Simulation summary

SmPdP (P63/mmc), (0001) surface, ending in half a plane of Sm over PdP
functional: r2SCAN
surface energy γ: 1.54 J m-2

ZnMgSe₂ (I-42d), Li substituting for Zn (Li_Zn)
functional: r²SCAN+rVV10 with HSE06 band edges
remark: further charges may be stable
300 K emission peak width (FWHM) for capture of a CBM electron by the 0 charge state: 0.43 eV

cubic Sc₂O₃ (Ia-3), vacant Sc site (Va_Sc)
functional: HSE06
remark: the host may rearrange around v_Sc(+2); a lower state of v_Sc(+2) may be missing; shallow levels aren't counted
highest thermodynamically stable charge state: 2 e

Zr₃GeO₈ (I-42m), Al substituting for Zr (Al_Zr), site 4d at 0 0.5 0.25, in the growth that favours it most
functional: r²SCAN with HSE06 band edges
remark: further charges may be stable
formation energy E_f of the defect with charge +2 for a Fermi level at the top of the valence band: 0.46 eV
formation energy E_f of the defect with charge +1 for a Fermi level at the top of the valence band: 1.45 eV
formation energy E_f of the defect with charge -1 for a Fermi level at the top of the valence band: 3.30 eV

wurtzite ZnO (P6₃mc), S–S defect pair (S_O–S_O)
functional: PBE0
complex binding energy ((S_O–S_O)⁰ formed from S_O⁰ + S_O⁰, positive means attraction): -0.08 eV

α-quartz GeO₂, N–Y defect pair (N_O–Y_Ge)
functional: r2SCAN
remark: N_O–Y_Ge can rearrange into a lower defect; Y_Ge can rearrange into a lower defect
complex binding energy ((N_O–Y_Ge)⁰ formed from N_O⁰ + Y_Ge⁰, positive means attraction): 1.11 eV
complex binding energy ((N_O–Y_Ge)⁻ formed from N_O⁰ + Y_Ge⁻, positive means attraction): -0.44 eV
complex binding energy ((N_O–Y_Ge)²⁻ formed from N_O⁻ + Y_Ge⁻, positive means attraction): -0.58 eV

wurtzite GaN (P6₃mc), P–vacancy defect pair (P_N–Va_Ga)
functional: HSE06
remark: P_N–v_Ga can rearrange into a lower defect; shallow levels aren't counted
minimum stable charge: -3 e

GaP, Be migration by the interstitial mechanism, zinc-blende, charge +2
functional: RPA+ on HSE06's orbitals
ΔEm for three-dimensional migration: 0.96 eV

V5Si (Cmmm), (010) surface, ending in V over V and V
functional: r2SCAN
WF: 4.89 eV

NbS3 (P21/c), F on S's site, site 4e at 0.13 0.07 0.92
functional: r²SCAN+rVV10 with HSE06 band edges
remark: further charges may be stable
(-/0) defect level above the top of the valence band: 0.79 eV
(-/0) defect level below the bottom of the conduction band: 0.31 eV

RhScZnO₄ (Imma), (110) slab, outermost layer half a plane of Zn, subsurface 2 O, from the bulk band edges
functional: r2SCAN
ionization energy: 4.45 eV

CaGeO₃ (P-1), Cl substituting for O (Cl_O), site 2i at 0.09 0.1 0.1
functional: r²SCAN with HSE06 band edges
emission FWHM at 300 K for hole capture in charge state -1: 0.71 eV